Simulation summary

| crystal | symmetry | case | method | remark | result |
|---|---|---|---|---|---|
| elementary step SiH3CH3* + * → SiH2CH3* + H* on Mo3Si(110) with Si termination | - | - | harmonic transition-state theory on RPBE//rev-vdW-DF2 | - | log10 of the forward rate constant in s⁻¹ at 200 °C 10.0; log10 of the forward rate constant in s⁻¹ at 300 °C 10.5; log10 of the forward rate constant in s⁻¹ at 400 °C 10.9; log10 k_b (s⁻¹ per site, unit coverages) at 300 °C 11.0; log10 of the reaction probability per gas-surface collision at 300 °C -0.3 |
| gas-phase reaction Zr(NHMe)(OMe)3 → ZrH(OMe)3 + HN=CH2 | - | - | transition-state theory on ωB97M(2)//PBE0-D3(BJ) | not checked against measurements; the saddle lies below the separated products | log10(k∞/s⁻¹) at 200 °C -7.0; log10(k∞/s⁻¹) at 300 °C -3.5; log10(k∞/s⁻¹) at 400 °C -1.1 |
| a-InGaZnO (In:Ga:Zn = 3:1:2) | - | Zn atom (bonded to 4 O at 1.96 to 2.08 Å), quenched structure 3, no defects | r2SCAN | such values missed their lab check; a learned potential made the glass | C_Q(⁶⁷Zn) 16.3 MHz; asymmetry parameter η of the electric field gradient tensor 0.64 |
| reaction TiCpCl3(g) + 21/4 SiH3Cl(g) → TiSi2(s) + CpH(g) + 7/4 SiHCl3(g) + 3/2 SiCl2(g) + 13/2 H2(g) | - | - | optB88-vdW//rev-vdW-DF2 | this method missed its lab check, putting depositions too far uphill | reaction energy (electronic) 2.77 eV; Δ_rG at 200 °C, p_i = 1 bar for every gas 0.17 eV; Δ_rG at 300 °C, p_i = 1 bar for every gas -0.32 eV; Δ_rG at 400 °C, p_i = 1 bar for every gas -0.81 eV |
| wurtzite AlN with 8.33% La on the cation sublattice | - | (0001) film biaxially strained by 0%, one Al44La4N48 SQS, P reversal in 48 f.u., lowest path found, path unconstrained | HSE06 on r2SCAN+rVV10 geometries | - | calculated band gap E_g (at the transition state) 4.15 eV |
| an adlayer of atomic Mo on Mo/Si-terminated tetragonal MoSi2(110) | - | 1.25 nm² cell | r2SCAN+rVV10//rev-vdW-DF2 | not checked against measurements | average formation energy per adsorbate with respect to solid Mo, 0.8 adsorbates/nm² 2.04 eV; average formation energy per adsorbate with respect to solid Mo, 16.8 adsorbates/nm² 0.73 eV |
| bare W(110) surface | - | reaction Mo(C6H6)2 → Mo(C6H6)* + C6H6* at a full inhibitor layer of acetic acid (bound by AcOH → C2H3O2* + ½ H2; 7.4 per nm²), less one molecule per cell,, 1.48 nm² periodic slab model | rev-vdW-DF2//r2SCAN+rVV10 | not checked against measurements; a lower path may exist; a structure isn't fully relaxed; a surface atom is drawn up, over an unknown barrier; from a constrained structure, not a true saddle; the inhibitors move aside, over an unknown barrier | apparent activation energy relative to the separated reactants 8.46 eV; E_TS(inhibited) − E_TS(uninhibited), each at its best site 11.58 eV |
| S + Ar system (two neutral atoms in free space) | - | collision: head-on, energy: CM frame, electronic state: lowest found | scalar-relativistic CCSD(T) | not checked against measurements | minimum approach distance at an energy of 1000 eV 0.4398 angstrom |
| InGaZnO4 | P2/m | Se on O's site, Ga and Zn ordered in rows, charge +1, spin 1/2, on the O site with 2 Ga and 2 Zn at a mean 2.03 Å, about Cs symmetry, nucleus: Se with 2 Ga at 2.33 Å and 2 Zn at 2.35 to 2.51 Å, part of the defect and with the most spin | HSE06 | this charge is never the stable one; the isotropic part lacks core polarization; in a test radical the isotropic part was over 25% off the all-electron value | selenium-77 hyperfine interaction tensor eigenvalue closest to zero -253 MHz; principal Se-77 HFCC of intermediate magnitude -256 MHz; principal value of A(⁷⁷Se) with the largest magnitude 748 MHz |
| corundum (Al2O3) | - | Ge_i diffusion, path: the lowest for long-range travel within one plane, charge 0 | HSE06 | not checked against measurements | ΔP_min, lowest principal value of the transition-state elastic dipole tensor less the orientational average of the ground-state one (P > 0 for expansion) -7.1 eV; intermediate principal component of the activation elastic dipole, saddle point minus orientation-averaged ground state (positive if it expands the crystal) 9.3 eV; largest eigenvalue of ΔP_ij = P_ij(saddle) − ⟨P_ij(ground state)⟩ averaged over orientations (positive for lattice expansion) 26.0 eV |
| [AuCl4]- in aqueous media | - | square-planar configuration, multiplicity 1 | ωB97M-V/SMD//B3LYP-D4 with no outer waters | - | Au–Cl Wiberg BO 0.45 |
| GaN(0001) with NH2 and NH3 coadsorbed in a 3:1 ratio and occupying all top-layer Ga sites | - | band of the antisymmetric deformation of NH3 bonded to Ga (mixed with the scissor of NH2 bonded to Ga; 6 modes per cell), slab model with a cell area of 1.0 nm² | r2SCAN+rVV10 | the slab has an unscreened polarization field | harmonic freq. (intensity-weighted avg.) 1665 1/cm; harmonic wavenumber ν̃ of the deuterated analogue (D instead of H) 1201 1/cm |
| non-polar Pbcn phase of HfO2 with 6.25% of the cations replaced by La and 3.12% by W | - | fully relaxed, single Hf29La2WO64 SQS | r2SCAN | not checked against measurements | energy above the polar orthorhombic phase (Pca2_1) 12.8 meV per formula unit |
| Al,F-codoped monoclinic ZrO2 (P21/c) with Al on 6.25% of cation sites and F on 3.12% of anion sites | - | fully relaxed, single Zr30Al2O62F2 SQS | r2SCAN+rVV10 | - | mean atomic charge of Al from Bader analysis 2.60 e; mean atomic charge of Zr from Bader analysis 2.68 e; mean atomic charge of O from Bader analysis -1.35 e; mean atomic charge of F from Bader analysis -0.86 e |
| gaseous BCl2(OPh) | - | name: dichloro(phenoxy)borane | ωB97X-D3(BJ) | - | B–Cl interatomic distance (central atom to ligand) 1.752 angstrom; B–O separation 1.344 angstrom; bond angle ∠(Cl–B–Cl) 120 deg; smallest angle subtended at boron by its chlorine and oxygen neighbours 118 deg; θ_max(Cl–B–O) 122 deg |
| BPSG with an atomic ratio B:P:Si = 3:2:14 (modeled as Si28B6P4O75) | - | one N2 molecule, at one cell's bottleneck, in a ring of 9 Si, 2 B and 11 O atoms, centred 1.99 Å from the nearest atom of the undisturbed glass, closest contact N to B 2.56 Å, at the transition state | r2SCAN+rVV10 | the glass is a bond-switching model | net charge of the molecule from Bader analysis -0.03 e; intramolecular bond length 1.112 angstrom; largest atomic displacement u_max (glass atoms only) 0.83 angstrom; strain energy stored in the glass 0.67 eV |